Calculated properties

formula; symmetry; case; method; remark; result
cadmoselite (CdSe); -; Ni dopant on a Cd site (Ni_Cd), optimal growth conditions for doping, Ni at 0 eV and Cd at -0.7 eV on a chemical-potential scale where the pure elements are 0; r2SCAN+rVV10 with HSE06 band edges; not checked against measurements; "defect formation energy ΔH_D,q (q = +1, E_F = E_V) 0.48 eV; defect formation energy ΔH_D,q (q = 0, E_F = E_V) 0.73 eV; defect formation energy ΔH_D,q (q = -1, E_F = E_V) 2.46 eV; formation energy with the Fermi level at midgap 0.73 eV"
ordered Mg0.75Cd0.25Te; P-43m; Mn dopant on a Mg site (Mn_Mg), ordered alloy, under the most favorable growth conditions for the defect, Δμ_Mn = -1.17 eV and Δμ_Mg = -1.96 eV relative to the elemental phases; r2SCAN+rVV10 with HSE06 band edges; "the defect may not keep this charge in a larger cell; not checked against measurements"; defect formation energy ΔH_D,q (q = +2, E_F = E_V) 0.61 eV
ordered Ga0.875Al0.125As; F-43m; I dopant on an As site (I_As), ordered alloy, 16e site, 1Al+3Ga neighbours, mean bond 2.45 Å, I at -1.06 eV and As at -0.9 eV relative to their elemental phases, under the growth that favours the defect most; r2SCAN with HSE06 band edges; not checked against measurements; "defect formation energy ΔH_D,q (q = +2, E_F = E_V) 0.57 eV; defect formation energy ΔH_D,q (q = 0, E_F = E_V) 3.24 eV; formation energy with the Fermi level at midgap 2.05 eV"
α-As2Se3; -; interstitial Cr (Cr_i), under the most favourable growth conditions for the dopant, Δμ_Cr = -1.8 eV relative to the elemental phase; r2SCAN+rVV10 with HSE06 band edges; "a lower state may be missing; not converged with the cell's size; the defect may not keep this charge in a larger cell; not checked against measurements"; defect formation energy ΔH_D,q (q = -4, E_F = E_V) 9.42 eV
MgZnSe2; P-4m2; P on Zn's site, an ordered alloy, in the growth that favours it most, with chemical potentials relative to the elements of 0 eV for P and -1.31 eV for Zn; r2SCAN+rVV10 with HSE06 band edges; "an unsure finite-size correction; not checked against measurements"; "defect formation energy ΔH_D,q (q = +3, E_F = E_V) -0.06 eV; defect formation energy ΔH_D,q (q = -3, E_F = E_V) 10.88 eV"
ordered In0.5Al0.5P; P-4m2; Cu dopant on an Al site (Cu_Al), optimal growth conditions for doping, Cu at -0.08 eV and Al at -1.28 eV on a chemical-potential scale where the pure elements are 0; r2SCAN with HSE06 band edges; not checked against measurements; "defect formation energy ΔH_D,q (q = +1, E_F = E_V) 1.76 eV; defect formation energy ΔH_D,q (q = -1, E_F = E_V) 2.35 eV; defect formation energy ΔH_D,q (q = -2, E_F = E_V) 3.49 eV; formation energy with the Fermi level at midgap 1.22 eV"
ordered AlSb0.5As0.5; P-4m2; interstitial Mo (Mo_i), ordered alloy, at the chemical-potential limit that minimizes the defect formation energy, μ_Mo = -0.18 eV referenced to the element; r2SCAN+rVV10 with HSE06 band edges; "a lower state may be missing; the defect may not keep this charge in a larger cell; an unsure finite-size correction; not checked against measurements"; defect formation energy ΔH_D,q (q = +3, E_F = E_V) 1.84 eV
wurtzite BeO; P63mc; Au on Be's site, with the pure elements as reservoirs; HSE06; not checked against measurements; defect formation energy ΔH_D,q (q = -3, E_F = E_V) 30.29 eV
MgAl2O4 spinel; Fd-3m; Ni on Al's site, in the growth that favours it most, with chemical potentials relative to the elements of -1.34 eV for Ni and -6.75 eV for Al; r2SCAN with HSE06 band edges; not checked against measurements; "defect formation energy ΔH_D,q (q = +1, E_F = E_V) -1.92 eV; defect formation energy ΔH_D,q (q = 0, E_F = E_V) 0.40 eV; defect formation energy ΔH_D,q (q = -1, E_F = E_V) 3.49 eV; defect formation energy ΔH_D,q (q = -2, E_F = E_V) 10.74 eV"
Al8SbAs7; F-43m; C on Sb's site, an ordered alloy, in the growth that favours it most, with chemical potentials relative to the elements of 0 eV for C and -0.16 eV for Sb; r2SCAN with HSE06 band edges + a hydrogenic model with r2SCAN's band mass; not checked against measurements; defect formation energy ΔH_D,q (q = 0, E_F = E_V) 1.35 eV
2H-MoTe2; P63/mmc; Pd on Mo's site, in the growth that favours it most, with chemical potentials relative to the elements of -0.45 eV for Pd and -0.32 eV for Mo; r2SCAN+rVV10 with HSE06 band edges; "not converged with the cell's size; not checked against measurements"; defect formation energy ΔH_D,q (q = +2, E_F = E_V) 1.29 eV